DFT results

BiCaNaF6 (P3) / r²SCAN shifted to the HSE06 gap / RI (long-wavelength limit) 1.64 / high-frequency dielectric constant 2.69 / refractive index at a wavelength of 589 nm 1.66 / long-wavelength refractive-index anisotropy 0.008 / birefringence Δn at 589 nm 0.008 / Vd 51
GdNpO4 (P4/mmm) / r²SCAN shifted to the HSE06 gap / RI (long-wavelength limit) 2.47 / high-frequency dielectric constant 6.09 / refractive index at a wavelength of 589 nm 2.75 / long-wavelength refractive-index anisotropy 0.332 / birefringence Δn at 589 nm 0.606 / photon energy hν at the 1 per micron onset of direct absorption 2.61 eV
SiO2 (Cmcm) / r²SCAN shifted to the HSE06 gap / RI (long-wavelength limit) 1.38 / high-frequency dielectric constant 1.91 / refractive index at a wavelength of 589 nm 1.39 / long-wavelength refractive-index anisotropy 0.001 / birefringence Δn at 589 nm 0.001 / Vd 87; vs lab value: SiO2 (amorphous): refractive index = 1.46 (glass); SiO2 (quartz, P3121): size of the birefringence = 0.009 (amethyst quartz); SiO2 (α-quartz, P3121): electronic permittivity = 2.4
C8H10O4 (P-1) / r²SCAN+rVV10 shifted to the HSE06 gap / RI (long-wavelength limit) 1.79 / high-frequency dielectric constant 3.20 / refractive index at a wavelength of 589 nm 1.89 / long-wavelength refractive-index anisotropy 0.660 / birefringence Δn at 589 nm 0.873 / photon energy hν at the 1 per micron onset of direct absorption 3.36 eV
Sr3(BO3)2 (Pnnm) / r²SCAN shifted to the HSE06 gap / RI (long-wavelength limit) 1.66 / high-frequency dielectric constant 2.75 / refractive index at a wavelength of 589 nm 1.67 / long-wavelength refractive-index anisotropy 0.021 / birefringence Δn at 589 nm 0.022 / Vd 58
VTl2CsSe4 (I-42m) / r²SCAN+rVV10 shifted to the HSE06 gap / RI (long-wavelength limit) 2.67 / high-frequency dielectric constant 7.12 / refractive index at a wavelength of 589 nm 3.12 / long-wavelength refractive-index anisotropy 0.367 / birefringence Δn at 589 nm 0.636 / photon energy hν at the 1 per micron onset of direct absorption 2.42 eV
Y2I3 (C2/m) / r²SCAN+rVV10 shifted to the HSE06 gap / RI (long-wavelength limit) 2.63 / high-frequency dielectric constant 6.93 / refractive index at a wavelength of 589 nm 3.20 / long-wavelength refractive-index anisotropy 0.066 / birefringence Δn at 589 nm 2.297 / photon energy hν at the 1 per micron onset of direct absorption 1.22 eV
orthorhombic samarium chromite / r²SCAN+U shifted to the HSE06 gap / RI (long-wavelength limit) 2.12 / high-frequency dielectric constant 4.51 / refractive index at a wavelength of 589 nm 2.17 / long-wavelength refractive-index anisotropy 0.026 / birefringence Δn at 589 nm 0.029 / Vd 37
VPaRbO5 (C2/c) / r²SCAN shifted to the HSE06 gap / RI (long-wavelength limit) 2.03 / high-frequency dielectric constant 4.10 / refractive index at a wavelength of 589 nm 2.26 / long-wavelength refractive-index anisotropy 0.147 / birefringence Δn at 589 nm 0.342 / photon energy hν at the 1 per micron onset of direct absorption 2.35 eV
Mg3Hf2ZrN6 (C2/m) / r²SCAN shifted to the HSE06 gap / RI (long-wavelength limit) 2.62 / high-frequency dielectric constant 6.89 / refractive index at a wavelength of 589 nm 2.79 / long-wavelength refractive-index anisotropy 0.205 / birefringence Δn at 589 nm 0.242 / photon energy hν at the 1 per micron onset of direct absorption 3.30 eV
ytterbium(II) chloride (Pbca) / r²SCAN shifted to the HSE06 gap + spin-orbit coupling / RI (long-wavelength limit) 1.86 / high-frequency dielectric constant 3.47 / refractive index at a wavelength of 589 nm 1.93 / long-wavelength refractive-index anisotropy 0.009 / birefringence Δn at 589 nm 0.010 / Vd 15
barium zinc pyrovanadate (P2_1/c) / r²SCAN shifted to the HSE06 gap / RI (long-wavelength limit) 1.99 / high-frequency dielectric constant 3.98 / refractive index at a wavelength of 589 nm 2.05 / long-wavelength refractive-index anisotropy 0.092 / birefringence Δn at 589 nm 0.106 / Vd 27